Simulation summary

hydrogen interstitial close to the amorphous ZrO2/amorphous Al2O3 interface, depth of 0.3 Å in amorphous Al2O3 from interface 2, 1 O neighbor(s) in charge state +1, 2 Zr neighbor(s) in charge state -1 / TASK (remark: one site in one model; shallow levels aren't counted) / stable charge with the Fermi level at the VBM of amorphous ZrO2 1 e / stable charge with the Fermi level at the CBM of amorphous ZrO2 -1 e
product complex (PC) for the abstraction HfF4(g) + SiCl3(g) → HfF3(g) + SiCl3F(g), S = 1/2 / PBE0-D3(BJ)//ωB97X-D3(BJ) (remark: not checked against measurements; strong spin-orbit coupling is left out) / enthalpy at 298 K relative to the separated reactants -21.5 kJ/mol
clean, adatom-reconstructed silicon(111)-2×2 surface, band of the Si-H stretch of SiH bonded to three Si (mixed with the antisymmetric Ge-H stretch of GeH3 bonded to Si; one mode per cell) at the reacting site after the step GeH4(g) → GeH3* + H* (at an adatom and the nearest rest atom (bare Si and bare Si)), cell area 1.5 nm² / GGA-PBEsol (remark: the product may have lower forms) / harmonic wavenumber 2089 cm-1
Pca2₁ Hf0.5Zr0.5O2 with 12.5% Gd on cation sites, compensated by vacancies on 3.12% of O sites, (001) film, 0% biaxial strain, Hf14Zr14Gd4O62 SQS cell, homogeneous polarization switching via Pbcm with O crossing the cation planes / r2SCAN+rVV10 (remark: 4f levels left out) / volume per cation site (at the transition state) 33.95 Å³ / computed band gap (at the transition state) 3.65 eV